{"formula": "orthorhombic intermetallic RuOs3", "sg": "No. 44", "xc": "PW91", "remark": "doubtful: it includes the strain energy of another functional's geometry", "ΔH_mix from the P63/mmc end members Os and Ru [meV atom⁻¹]": -5.850}